Computed values

HfNbNiRu [P4mm, #99] by HSE06 => average band velocity magnitude at EF 4.833 10⁵ m/s
TlMgSbBr6 [P312], at 2 GPa by r2SCAN => hole effective mass mh* harmonically averaged over directions 1.630 m_e
Cl6In2Zr [P-31m, #162], pressurized to 4.5 GPa by vdW-DF-cx => cell volume per atom 25 Å^3/atom
CdMg4Se3Te2 [Cm] by PBEsol (remark: without LO-TO splitting) => maximum zone-center phonon frequency (no LO-TO splitting) 287 1/cm
S2TaTe2Zr [P3m1, #156] by r²SCAN+D3(BJ) => formation energy per atom -1.1 eV per atom
CrPd2 [P21/m, #11], +2.4% (001) biaxial strain by PET-OMat-S (machine-learned potential) => cell volume per atom 15 Å^3/atom
Ca2SmIr [Cmcm] by HSE03 => magnetic moment 1.6 μB per atom
C6H6N4O2 [P-1, #2], -2% (100) biaxial strain by r²SCAN+D3(BJ) => longest N–X distance (X = first-shell neighbor) 1.337 Å, strain component in the direction normal to (100) 1.674 %